First-principles data

LDA run on Zn2SnGeO6 (R3), -2.4% biaxial strain in the (0001) plane finished: strain component in the direction normal to (0001) = 2.237 %
PBEsol run on rhombohedral BaB2ZrO6 (#148), +2% biaxial strain in the (0001) plane finished: strain component in the direction normal to (0001) = -2.851 %
PBE run on In2NAs (R3m), +1.6% biaxial strain in the (0001) plane finished: strain component in the direction normal to (0001) = -0.982 %
PBE run on Cd4SeTe3 (P3m1), -1% biaxial strain in the (0001) plane finished: strain component in the direction normal to (0001) = 0.775 %
rev-vdW-DF2 run on trigonal Ge2SbGaTe5 (#156), +1% biaxial strain in the (0001) plane finished: strain component in the direction normal to (0001) = -1.157 %
rev-vdW-DF2 run on trigonal ordered MoSSe0.25Te0.75 (#156), +1% biaxial strain in the (0001) plane finished: strain component in the direction normal to (0001) = -0.400 %
PBEsol run on Sr3Hf2SnO9 (P-3m1), -1.6% biaxial strain in the (0001) plane finished: strain component in the direction normal to (0001) = 1.365 %
LDA run on trigonal Al3In3PAs5 (#156), +1.5% biaxial strain in the (0001) plane finished: strain component in the direction normal to (0001) = -0.851 %
PBEsol run on trigonal AlBN2 (#156), -2% biaxial strain in the (0001) plane finished: strain component in the direction normal to (0001) = 0.704 %
PBE run on trigonal Co5Ru (#164), -1.2% biaxial strain in the (0001) plane finished: strain component in the direction normal to (0001) = 0.768 %
PBEsol run on trigonal ordered W0.5Mo0.5SiC2 (#156), -0.5% biaxial strain in the (0001) plane finished: strain component in the direction normal to (0001) = 0.303 %
PBEsol run on rhombohedral In2CTe (#160), +1.5% biaxial strain in the (0001) plane finished: strain component in the direction normal to (0001) = -0.730 %
r2SCAN run on Au3Cu5Sb8 (P-3m1), -1% biaxial strain in the (0001) plane finished: strain component in the direction normal to (0001) = 1.027 %
rev-vdW-DF2 run on trigonal ordered In0.75Ga0.25Se (#156), +0.5% biaxial strain in the (0001) plane finished: strain component in the direction normal to (0001) = -0.334 %
PBEsol run on 3R-copper(I) aluminate, -0.8% biaxial strain in the (0001) plane finished: strain component in the direction normal to (0001) = 0.258 %
PBEsol run on Ga2Al2AsSb3 (R3m), -1.5% biaxial strain in the (0001) plane finished: strain component in the direction normal to (0001) = 0.822 %